Calculated properties

* near-interface regular Si–O bond, a-HfO₂ on a-SiO₂, 1.3 Å into the amorphous SiO2 from interface 1, total charge 0, reaction: among the atoms of Si-O + NH3, a step that breaks Hf-O, Hf-O, Si-O, Si-N and N-H and forms Si-N and O-H: HISS (remark: one path at one site in one model; may include a change elsewhere in the stack; not checked against measurements) relative energy of the initial state (zero: separated neutral site and NH₃ gas molecule) 0.37 eV, final-state energy, E_FS, with the bare neutral site and NH₃ in the gas phase as the energy zero 0.73 eV